## low-density a-InGaZnO4 (ρ = 4.75 g/cm³), O atom (neighbours Ga at 1.83 Å (which has 4 O), Zn at 1.90 Å (3 O), In at 2.10 Å (5 O); 2.88 Å from the defect) at an O vacancy (charge +2; the missing O was bonded to 2 Ga and 1 Zn; nearest metals Ga at 2.5 Å, Ga at 2.9 Å, Zn at 3.0 Å, Ga at 3.6 Å and In at 3.8 Å)
LAK with a full core hole on r²SCAN geometries results
remark: such values missed their lab check; a learned potential made the glass
O K-edge absorption onset shift relative to the same atom without the defect: 0.46 eV
O K-edge XANES centroid shift (same atom, with defect minus without): -0.04 eV

## amorphous InGaZnO_x (In/Ga/Zn molar ratio 3/2/1), O atom (of a hydroxyl; neighbours In at 2.09 Å (which has 5 O), In at 2.19 Å (6 O); H at 0.985 Å; 0.98 Å from the defect) at interstitial H (charge +1; as a hydroxyl; nearest metals In at 2.5 Å, In at 2.7 Å, In at 2.7 Å, In at 2.9 Å and Ga at 2.9 Å)
r²SCAN with a full core hole results
remark: such values missed their lab check; a learned potential made the glass
O K-edge absorption onset shift relative to the same atom without the defect: 1.89 eV
O K-edge XANES centroid shift (same atom, with defect minus without): 0.62 eV